* demicheleite-(Br) (BiSBr) (Pnma), +2.25% uniaxial strain along [010], other dimensions held: PBE+D3(BJ) (remark: doubtful) harmonic average of the effective mass of holes over crystal directions 0.802 m₀